Simulation summary

formula & case & method & remark & Zn 2p3/2 chemical shift referenced to the substrate's own Zn 2p3/2 line [eV] \\
\hline
a-InGaZnO$_4$ (6.9 OH/nm²) & surface Zn atom (bonded to 4 O; 1.1 Å below the adsorbate-free surface's top heavy atom) beside intact adsorbed WF6, adsorbed at a surface density of 0.86 × 10¹⁴ per cm² & PBEsol ΔSCF on r2SCAN+rVV10 geometries & its lab check passed, but had no case like this; one small patch, and a learned potential made the glass; the surface is metastable, as it has a lower form; a bond of the surface opens & 1.01 \\